First-principles data

clean (111) facet of Pt, reaction Ru(tmm)(CO)3 → Ru(tmm)(CO)2* + CO* (Ru(tmm)(CO)3 = tricarbonyl(trimethylenemethane)ruthenium) at a full inhibitor layer of (dimethylamino)trimethylsilane (bound by SiMe3(NMe2) → SiC5H14N* + ½ H2; 1.8 per nm²), less one molecule per cell,, 1.67 nm² slab cell, gas phase at 10 Pa; transition-state theory on r²SCAN+rVV10 (remark: not checked against measurements; with estimated vibrations); Arrhenius activation energy Ea with the adsorbed state as initial state, T = 250 °C 0.30 eV; log10(A / s⁻¹) for the reaction from the adsorbed state at 250 °C 13.1; log10 of the rate constant from the adsorbed state in s⁻¹ at 250 °C 10.2; log10(k_rev/s⁻¹) at 250 °C 8.9; log₁₀ of the forward reaction rate per surface site (s⁻¹) at 250 °C, back reaction ignored 4.2
amorphous InGaZnO_x (In/Ga/Zn molar ratio 4/1/1), O atom (bonded to 1 In and 3 Zn; 3.38 Å from the defect) at an O vacancy holding one H (charge -1; as H on metal; the missing O was bonded to 1 In and 2 Ga; nearest metals Zn at 1.7 Å, In at 1.8 Å, In at 2.3 Å, In at 2.4 Å and Ga at 3.5 Å); HSE06 on r²SCAN geometries (remark: such values missed their lab check; a learned potential made the glass; metals trap two of the electrons, and in HSE06 such forms are almost never as stable as charge +1); ¹⁷O NMR quadrupolar coupling parameter C_Q 1.26 MHz
gas-phase reaction HfCpCl3 + Si(NH2)(OSiH3)3 → Hf(NHSi(OSiH3)3)Cl3 + CpH, second reactant: a molecular model of an amino group on oxide; surface modeled: silicon oxynitride; ωB97M-V//ωB97X-D3(BJ) (remark: not checked against measurements; the new group bends back onto the metal, which a surface may not allow); ΔH_rxn at 298 K 43.6 kJ/mol; reaction free energy ΔG at 100 °C and 1 bar 58.0 kJ/mol; reaction free energy ΔG at 200 °C and 1 bar 62.1 kJ/mol; reaction free energy ΔG at 300 °C and 1 bar 66.3 kJ/mol; reaction free energy ΔG at 400 °C and 1 bar 70.6 kJ/mol
atomic O adsorbed on hydroxylated tetragonal SrTiO3(001), SrO-ended, with 3.3 OH that bridge two Sr and 3.3 lattice OH per nm², θ = 0.83 nm⁻²; r²SCAN+rVV10 (remark: the real surface's reconstruction is left out; the surface is metastable, as it has a lower form; a bond of the surface opens); substrate deformation energy E_def,sub 0.77 eV; interaction energy of the deformed adsorbate and surface -3.39 eV; nonlocal correlation contribution to the adsorption energy (dispersion) -0.08 eV; zero-point energy change upon adsorption (ΔZPE) 0.07 eV; highest harmonic vibrational frequency of the adsorbate 900 cm-1
C on Sb's site in free-standing monolayer antimonene (buckled honeycomb); rev-vdW-DF2; q at EF = E_VBM + Eg/2 0.00 e
gaseous Rh(acac)3, name: tris(acetylacetonato)rhodium; binary-encounter-Bethe (BEB) theory on Hartree-Fock orbitals with an ωB97M-V threshold (remark: not checked against measurements; Hartree-Fock's electronic state may differ from DFT's); maximum total ionisation cross section by electron impact 46.4 Å²; electron energy at the ionization cross section maximum 84 eV
m-hafnia, C atom occupying a Hf lattice site, uncharged, C shifted off its lattice site, akin to an interstitial next to a vacancy, 1E20 defects per cm³, mean over directions; HSE06 (partly with r²SCAN force constants) + T-matrix and Boltzmann transport (remark: the same calculation in r2SCAN missed its lab check; the host's anharmonic force constants fit less well than usual); kL (T = 300 K, boundary scattering length 20 nm) 4.27 W m-1 K-1; kL (T = 300 K, boundary scattering length 100 nm) 6.11 W m-1 K-1; kL (T = 300 K, boundary scattering length 1000 nm) 8.28 W m-1 K-1
full-Heusler LiRhGa2, r2SCAN-optimized geometry; PBEsol + Boltzmann transport with a constant mean free path (remark: the same calculation in r2SCAN missed its lab check); effective carrier density derived from the magnitude of the averaged Hall coefficient at 295 K 15.4 ×10²² cm⁻³; Hall mobility μH at 295 K per nanometer of mean free path 0.508 cm²/Vs
wurtzite gallium(III) nitride (P63mc), Y atom occupying a Ga lattice site, defect conc. 1E20/cm³, charge 0; r²SCAN + T-matrix and Boltzmann transport (remark: this method missed its lab check); in-plane (⊥ c) lattice thermal conductivity at 300 K 126 W m-1 K-1; κL ∥ c at 300 K 120 W m-1 K-1
gaseous Rh(NMe2)3⁻, doublet, anion of: tris(dimethylamido)rhodium; ωB97X-D3(BJ); zero-point vibrational energy 6.586 eV
rearranged NH2/NH-functionalized a-Si3N4 surface, one impact of a neutral 25 eV Ar atom, incident along the normal, aimed at a point 0.1 Å from the middle of the widest gap between the top atoms, on a line that passes 1.87 Å from H 2.1 Å below the top and 0.54 Å from N 3.1 Å below the top, slab at 0 K, depths below the host's highest atom, negative above it; r²SCAN molecular dynamics (remark: one trajectory, not a mean; a learned potential made the glass); r(projectile–nearest atom) at t = 40.5 fs 2.13 angstrom; r(projectile–nearest atom) at t = 56.4 fs 2.44 angstrom; r(projectile–nearest atom) at t = 134.4 fs 2.11 angstrom; r(projectile–nearest atom) at t = 194.3 fs 2.41 angstrom; r(projectile–nearest atom) at t = 239.2 fs 2.63 angstrom; r(projectile–nearest atom) at t = 298.7 fs 3.26 angstrom
Hf2Co (Fd-3m), r2SCAN-optimized geometry; r²SCAN + Boltzmann transport with a constant mean free path (remark: this method missed its lab check; the bands' parts of the mean Hall coefficient nearly cancel, so unequal scattering could change even its sign); weak-field ordinary Hall coefficient at 295 K -1.76 ×10⁻¹⁰ m³/C
SiMe3(OH) adsorbed on bare Co(0001), intact molecule, surface coverage 1.19 nm^-2; vdW-DF2 (remark: the same calculation in r2SCAN+rVV10 missed its lab check); adsorption energy (negative if bound) -0.54 eV
gas-phase dissociation MgH(NMe2)⁺ → MgH⁺ + NMe2; ωB97M-V//ωB97X-D3(BJ) (remark: not checked against measurements); ΔE_diss(0 K) 2.55 eV
CH3CH(CH3)N on the (111) surface of copper; optB88-vdW//rev-vdW-DF2 (remark: the same calculation in rev-vdW-DF2 missed its lab check); ΔE_form with CH4, NH3 and H2 gases as the energy reference 2.29 eV
a-Al2O3 functionalized with OH at 7.2 groups/nm², Si atom (bonded to 2 F, and to O of the surface) of intact adsorbed SiF2, θ = 0.90 nm⁻²; r²SCAN on r²SCAN+rVV10 geometries (remark: one small patch, and a learned potential made the glass; the surface is metastable, as it has a lower form; a bond of the surface opens); Bader atomic charge q(Si) in the electronic ground state 1.74 e; Bader charge on Si in the core-hole state, including the charge of the hole 2.18 e; Bader electrons gained by the adsorbate upon core-hole creation (overestimates the charge transfer) 0.28
wurtzite zinc(II) oxide (P63mc), Al atom occupying a Zn lattice site paired with a N atom occupying an O lattice site, charge 0, Cs symmetry, local vibrational mode: the 6th highest of 9, mainly a stretch of Zn-N; r²SCAN (remark: its lab check passed, but had no case like this; may lie within the host's longitudinal optical band); harmonic vibrational wavenumber 602 cm-1
methylated amorphous SiO2 as a model for SiOCH, with 2.8 Si–CH3 nm⁻² and 1.4 OH nm⁻², reaction [C4H11O3Si]* + Ru(tmm)(CO)3 → [C4H11O3Si]Ru(tmm)(CO)2* + CO (Ru(tmm)(CO)3 = tricarbonyl(trimethylenemethane)ruthenium) at a full inhibitor layer of butyltrihydroxysilane (bound by Si(nBu)(OH)3 → SiC4H11O3* + H*; 2.8 per nm²), less one molecule per cell,, supercell area of 1.45 nm²; r²SCAN+rVV10 (remark: an unconfirmed saddle; one patch of a glass that a learned potential made; the slab may have a lower form); Ru–O distance between the reacting atoms in the transition state 2.70 angstrom; Ru–C distance between the reacting atoms in the transition state 2.70 angstrom
an O vacancy in amorphous In-Ga-Zn oxide (In:Ga:Zn = 1:1:2), 32 sampled sites that can trap electrons, Fermi level at the conduction band minimum; r²SCAN (remark: a learned potential made the glass; not checked against measurements); proportion of sites with equilibrium charge state +2 78 %; proportion of sites with equilibrium charge state 0 22 %
Nb(110) whose terrace holds 3.3 Br atoms per nm², etch step *NbBr3 + *Br → NbBr4(g) (the Nb is an adatom, and takes Br from the terrace), cell area 1.23 nm²; rev-vdW-DF2//r²SCAN+rVV10 (remark: not checked against measurements); reaction energy to the adsorbed product in its most stable configuration found 0.09 eV
clean C54-TiSi2(001) relative to a-HfO2 with a surface coverage of 6.7 OH nm⁻², initial uptake of tetrakis(dimethylamido)hafnium after the inhibitor trimethoxy(propyl)silane (100 Pa; a full layer wherever it stays), precursor pressure at the surface 10 Pa; transition-state theory on r²SCAN+rVV10 (no better than guessing on published processes) (remark: this method missed its lab check on sticking probabilities; first steps on ideal surfaces, not a film's selectivity; one patch of a glass that a learned potential made; the limits are for a further step that takes 1 s or no time; the slab has a lower form; this approach missed its lab check on selectivity; uptake on TiSi2(001) is rough); lower limit of the base-10 logarithm of the rate of uptake on TiSi2(001) relative to that on HfO2 at 150 °C 1.2; upper bound of the log10 uptake-rate ratio of TiSi2(001) to HfO2 at 150 °C 13.0
gas-phase dissociative electron attachment e⁻ + Hf(NH2)2(NMe2)2 → Hf(NH2)(NMe2)2 + NH2⁻; B2GP-PLYP-D3(BJ)//ωB97X-D3(BJ) (remark: not checked against measurements); thermochemical onset at 0 K 3.95 eV
free-standing (112)-oriented anatase TiO2 film (I41/amd, 10 cation layers thick), adsorbate-free; r²SCAN+rVV10 (remark: the same calculation in HSE06 missed its lab check; the k-mesh can miss a band edge); IP (bulk VBM, average of both sides) 8.17 eV
HF on C-type (bixbyite) Y2O3(111) after fluorination to 9.3 F per square nanometre, intact molecule, surface coverage 0.52 nm^-2; RPBE-D3//r²SCAN+rVV10 (remark: not checked against measurements; one of several forms of this termination; at best metastable, as a reacted form is lower in r2SCAN+rVV10); adsorption energy (negative if bound) -0.65 eV